Crystal; Symmetry; System; Functional; Remark; Result
amorphous mixed oxide of indium, gallium and zinc in the atomic proportions 2:2:1; -; "In atom (bonded to 6 O; 2.63 Å from the defect) at interstitial H (charge +1; as a hydroxyl; nearest metals Ga at 2.3 Å, Ga at 2.3 Å, Zn at 2.4 Å, Zn at 2.5 Å and In at 2.6 Å)"; r2SCAN; "such values missed their lab check, which had only other elements; a learned potential made the glass; includes a lasting rearrangement of the glass"; "indium-115 quadrupolar coupling C_Q 343 MHz; asymmetry parameter η of the electric field gradient tensor 0.20"
amorphous mixed oxide of indium, gallium and zinc in the atomic proportions 1:1:2; -; O atom (bonded to 2 In, 1 Ga and 1 Zn at 1.81 to 2.35 Å), defect-free, quenched sample 4; LAK on r2SCAN geometries; "such values missed their lab check; a learned potential made the glass"; ¹⁷O quadrupolar coupling constant C_Q -3.44 MHz
single Hf atom on freestanding graphene with a divacancy whose 4 edge carbons each bind a single H; -; where it lands; r2SCAN+rVV10; -; "atoms-in-molecules (AIM) charge on Hf 1.88 e; Hirshfeld magnetic moment of Hf 0.00 μ_B; net magnetic moment (spin) 0 μ_B; shortest Hf–C interatomic distance 2.18 Å; shortest Hf–H interatomic distance 2.19 Å"
amorphous Al₂O₃ film surface with an areal OH density of 7.2/nm²; -; "reaction O-[C3H9Si]* + MoO2Br2 → O-MoO2Br* + [C3H9Si]Br at a full inhibitor layer of (dimethylamino)trimethylsilane (bound by SiMe3(NMe2) + H* → SiC3H9* + C2H7N; 2.7 per nm²), less one molecule per cell,, 1.11 nm² cell"; HSE06-D3(BJ)//r2SCAN+rVV10; "not checked against measurements; one patch of a glass that a learned potential made; the slab has a lower form"; "transition-state energy relative to the separated reactants -0.01 eV; energy barrier with respect to the adsorbed state 1.60 eV; energy of the adsorbed products relative to the separated reactants -1.12 eV; energy of the separated products relative to the separated reactants -0.43 eV"
monoclinic HfO2; P21/c; interstitial Ta, charge +2, spin 1/2, about C1 symmetry, nucleus: O with 4 Hf at 2.13 to 2.25 Å, 3.37 Å from the atom with the most spin; HSE06; -; l = 1 component of the spin population in the atom's PAW sphere 0.010 electrons
gas-phase dissociation StBu⁻ → (CH3)2CS⁻ + CH3; -; parent molecule: tert-butanethiyl radical; ωB97M-V//ωB97X-D3(BJ); not checked against measurements; fragmentation energy at 0 K 3.17 eV
alpha-quartz SiO₂; -; Oᵢ-Oᵢ complex, charge -1, spin 1/2, about C1 symmetry, nucleus: O with 1 O at 1.31 Å and 1 Si at 2.03 Å, part of the defect and with the most spin; PBEsol on HSE06 geometries; the sign means little, as η is near 1; ¹⁷O quadrupolar coupling constant CQ 12.7 MHz
amorphous Si₃N₄, surface groups: 4.3 NH₂/nm² + 4.3 NH/nm²; -; tetrakis(dimethylamido)zirconium adsorbed, 1.16 nm² cell; r2SCAN+rVV10; "one patch of a glass that a learned potential made; the slab has a lower form"; "change in the cell's dipole moment on adsorption (positive if its positive end points outward) -0.50 e Å; ZPE correction to the adsorption energy 0.07 eV; adsorption entropy ΔS_ads at 250 °C and 1 bar, harmonic approximation -248 J/(mol K)"
gas-phase dissociation Hacac → CH3CCHC(O)CH3 + OH; -; parent molecule: acetylacetone (enol); PBE0-D3(BJ)//ωB97X-D3(BJ); not checked against measurements; bond dissociation energy at 0 K 5.11 eV
the gas-phase abstraction Ir(EtCp)(cod) + H → Ir(cyclo[C(CHCH3)CHCHCHCH])(cod) + H2; -; cod: 1,5-cyclooctadiene; ωB97M-V//ωB97X-D3(BJ); this method missed its lab check on activation energies; activation enthalpy at 298 K relative to the separated reactants on the doublet surface 17.9 kJ/mol
cubic diamond (C); -; Beᵢ diffusion, path: the lowest for long-range travel, charge +2; r2SCAN; -; diffusion barrier 1.35 eV
clean Cu(111) surface; -; inhibitor layer of N,N-dimethylaniline (bound by PhNMe2 → C8H10N* + ½ H2), 1.48 nm² cell; RPBE//r2SCAN+rVV10; "r2SCAN+rVV10 missed its lab check on layers' densities and losses; this layer may not form"; "coverage-dependent reaction energy per added molecule (0 to 0.7 molecules per nm²) 1.58 eV; coverage-dependent reaction energy per added molecule (0.7 to 1.3 molecules per nm²) 1.79 eV"
the reactant complex of the gas-phase insertion NbI5 + SiF2 → Nb(SiF2I)I4; -; singlet; ωB97M-V//ωB97X-D3(BJ); not checked against measurements; enthalpy at 298 K with respect to the infinitely separated reactants -30.9 kJ/mol
the gas-phase abstraction WO2Cl2 + CH3 → WO2Cl + CH3Cl; -; -; transition-state theory with Eckart tunneling on PBE0-D3(BJ)//ωB97X-D3(BJ); "not checked against measurements; strong spin-orbit coupling is left out"; "log10(k∞/cm³ molecule⁻¹ s⁻¹) at 100 °C -21.4; log10(k∞/cm³ molecule⁻¹ s⁻¹) at 200 °C -18.8; log10(k∞/cm³ molecule⁻¹ s⁻¹) at 300 °C -17.4; log10(k∞/cm³ molecule⁻¹ s⁻¹) at 400 °C -16.6"
decomposition of surface-bound Mo(CH₃C(CH₂)(CH₃)N)((CH₃)₃CN) to adsorbed Mo((CH₃)₃CN) and CH₃C(CH₂)(CH₃)N fragments on the molybdenum (111) surface; -; -; optB88-vdW//rev-vdW-DF2; this method puts whole depositions too far uphill; ΔE of reaction with adsorbates at infinite separation 0.71 eV
SiHCl₂_ads → SiCl₂_ads + H_ads on silicon-terminated Mo₅Si₃(110); -; -; harmonic transition-state theory on rev-vdW-DF2; this method missed its lab check on barriers; "base-10 logarithm of the forward reaction rate constant in s⁻¹ at 200 °C 5.9; base-10 logarithm of the forward reaction rate constant in s⁻¹ at 300 °C 7.2; base-10 logarithm of the forward reaction rate constant in s⁻¹ at 400 °C 8.2; base-10 logarithm of the per-site reverse rate constant in s⁻¹ at 300 °C and unit coverages 5.8"
gas-phase reaction HfCp2Cl2 + Si(OH)(CH3)(OSiH3)2 → Hf(OSi(CH3)(OSiH3)2)CpCl2 + CpH; -; "second reactant: a molecular model of a silanol beside a methyl; surface modeled: a low-k organosilicate"; r2SCAN-D4//ωB97X-D3(BJ); not checked against measurements; enthalpy barrier at 298 K with respect to the free reactants on the singlet potential energy surface 27.3 kJ/mol
the aqueous oxidation of the Si-Sn bond of Si(OH)3-SnH3 (a cluster model of SiGeSn) by HO2⁻; -; 3 further explicit waters, etchant at 1 mol/L, multistep oxidation; PBE0-D3(BJ)/SMD//B3LYP-D4; this method missed its lab check; "largest free energy barrier at 25 °C measured from the reactants or any preceding minimum 44.5 kJ/mol; per-bond log10 TST rate (rate in s⁻¹) for 1 M etchant at T = 25 °C 5.0"
gaseous GaMe3(CO); -; name: carbonyltrimethylgallium; ωB97M-V//ωB97X-D3(BJ); not checked against measurements; "IP_vert 9.36 eV; adiabatic IP 8.36 eV; adiabatic electron affinity (EA_a) 0.34 eV; VDE of the anion 1.38 eV"
ZrO₂:Sr (Pca2₁, 6.25% cation-site substitution, 3.12% of O sites vacant for charge balance); -; (001) film at +2% biaxial strain, one quasi-random Zr30Sr2O62 cell; LDA; not checked against measurements; "εr^S (static, mean) 27.1; static dielectric constant perpendicular to the film plane at constant strain 29.2; average high-frequency dielectric constant ε∞ 5.35; static dielectric tensor component ε11 at fixed strain, with 1 along the long axis a 23.4; static dielectric tensor component ε22 at constant strain 28.8; static dielectric constant parallel to the polarization axis c at constant strain 29.2"
a (001) superlattice of rutile TiO2 and SiO2; -; 1 and 1 cation planes in turn, stress-free, space group Cmmm; r2SCAN+rVV10; not checked against measurements; "normalized projection of the VBM onto O atoms 0.99; Ti-projected weight of the conduction band edge 0.83; O-projected weight of the conduction band edge 0.10; Si-projected weight of the conduction band edge 0.06"
PO adspecies on the Si termination of NiSi₂(111); -; -; RPBE//rev-vdW-DF2; the same calculation in rev-vdW-DF2 missed its lab check; ΔEf (vs. H₂O(g), PH₃(g), H₂(g)) -0.50 eV
F on O's site in amorphous In-Ga oxide (In:Ga = 1:5); -; at an O site originally bonded to Ga at 1.84 Å, Ga at 1.90 Å, Ga at 1.98 Å, Fermi level at the conduction band minimum, against ½F2 and ½O2; HSE06 (relaxed in HSE06); "a learned potential made the glass; not checked against measurements; one site in one model"; "E_f (q = +1) -0.14 eV; E_f (q = -1) 1.08 eV"
gas-phase oxidative-addition pathway from CoCl₂ + NH₃ to CoH(NH₂)Cl₂; -; -; PBE0-D3(BJ)//ωB97X-D3(BJ); "the same calculation in ωB97M-V missed its lab check on transition metals' reaction enthalpies; a species has a lower, rearranged form; a species is a high-lying doublet, not what would really form"; reaction enthalpy ΔHr (298 K) 221.1 kJ/mol